Calculated properties

formula & system & method & remark & result \\
\hline
GaAs:Sb (F-43m, N_Sb = 3.4×10²⁰ cm⁻³, 1.56% of As sites) & periodic array of neutral dopants, at the undoped r2SCAN lattice, no spin-orbit coupling & TASK on r²SCAN geometries & not checked against measurements & energy of the conduction valley at L relative to the band edge (undoped host) 0.338 eV; change on doping in the energy of the conduction valley at L relative to the band edge -0.008 eV \\
F-43m SiGe with [S_Si] = 1.5×10²¹ cm⁻³ (6.25% of Si sites) & ordered alloy, periodic array of neutral dopants, at the undoped r2SCAN lattice, site symmetry -43m, no spin-orbit coupling & LAK on r²SCAN geometries & not checked against measurements; another form is close in energy, and other methods may prefer it; its carriers are neither clearly free nor bound & energy of the conduction valley at L relative to the band edge (undoped host) 0.450 eV \\
F-43m GaAs with [Sb_As] = 1.4×10²¹ cm⁻³ (6.25% of As sites) & periodic array of neutral dopants, at the undoped r2SCAN lattice, no spin-orbit coupling & TASK on r²SCAN geometries & not checked against measurements & energy of the conduction valley at L relative to the band edge (undoped host) 0.340 eV; change on doping in the energy of the conduction valley at L relative to the band edge -0.041 eV \\
F-43m GaP with [C_P] = 1.5×10²¹ cm⁻³ (6.25% of P sites) & periodic array of neutral dopants, at the undoped r2SCAN lattice, no spin-orbit coupling & HSE06 on r²SCAN geometries & not checked against measurements & energy of the conduction valley at L relative to the band edge (undoped host) 0.238 eV; change on doping in the energy of the conduction valley at L relative to the band edge -0.046 eV; energy of the conduction valley at Γ relative to the band edge (undoped host) 0.505 eV \\
SiGe:V (F-43m, N_V = 3.7×10²⁰ cm⁻³, 1.56% of Si sites) & ordered alloy, periodic array of neutral dopants, at the undoped r2SCAN lattice, no spin-orbit coupling & r2SCAN & not checked against measurements & energy of the conduction valley at L relative to the band edge (undoped host) 0.421 eV; change on doping in the energy of the conduction valley at L relative to the band edge -0.006 eV \\
F-43m GaSb with [Ge_Ga] = 1.1×10²¹ cm⁻³ (6.25% of Ga sites) & periodic array of neutral dopants, at the undoped r2SCAN+rVV10 lattice, no spin-orbit coupling & LAK on r²SCAN geometries & not checked against measurements & energy of the conduction valley at L relative to the band edge (undoped host) 0.132 eV; change on doping in the energy of the conduction valley at L relative to the band edge 0.153 eV; energy of the conduction valley at 0.81 of the way from Γ to X relative to the band edge (undoped host) 0.467 eV; change on doping in the energy of the conduction valley at 0.81 of the way from Γ to X relative to the band edge 0.099 eV \\
GaSb:Sn (F-43m, N_Sn = 5.5×10²⁰ cm⁻³, 3.12% of Ga sites) & periodic array of neutral dopants, at the undoped r2SCAN+rVV10 lattice, no spin-orbit coupling & r2SCAN & not checked against measurements & energy of the conduction valley at L relative to the band edge (undoped host) 0.194 eV; change on doping in the energy of the conduction valley at L relative to the band edge -0.016 eV; energy of the conduction valley at 0.81 of the way from Γ to X relative to the band edge (undoped host) 0.557 eV; change on doping in the energy of the conduction valley at 0.81 of the way from Γ to X relative to the band edge -0.016 eV \\
GaAs:Al (F-43m, N_Al = 3.4×10²⁰ cm⁻³, 1.56% of Ga sites) & periodic array of neutral dopants, at the undoped r2SCAN lattice, no spin-orbit coupling & TASK on r²SCAN geometries & not checked against measurements & energy of the conduction valley at L relative to the band edge (undoped host) 0.338 eV; change on doping in the energy of the conduction valley at L relative to the band edge -0.009 eV \\
GaSb:N (F-43m, N_N = 5.5×10²⁰ cm⁻³, 3.12% of Sb sites) & periodic array of neutral dopants, at the undoped r2SCAN+rVV10 lattice, no spin-orbit coupling & LAK on r²SCAN geometries & not checked against measurements; the doped cell is a semimetal & energy of the conduction valley at L relative to the band edge (undoped host) 0.126 eV; energy of the conduction valley at 0.81 of the way from Γ to X relative to the band edge (undoped host) 0.455 eV \\
GaAs (F-43m) with Sc on 3.12% of the Ga sites (6.9×10²⁰ cm⁻³) & periodic array of neutral dopants, at the undoped r2SCAN lattice, no spin-orbit coupling & r2SCAN & not checked against measurements & energy of the conduction valley at L relative to the band edge (undoped host) 0.409 eV; change on doping in the energy of the conduction valley at L relative to the band edge -0.008 eV \\
ZnTe:Al (F-43m, N_Al = 2.8×10²⁰ cm⁻³, 1.56% of Zn sites) & periodic array of neutral dopants, at the undoped r2SCAN+rVV10 lattice, no spin-orbit coupling & r2SCAN & not checked against measurements & energy of the conduction valley at L relative to the band edge (undoped host) 0.355 eV; change on doping in the energy of the conduction valley at L relative to the band edge -0.010 eV \\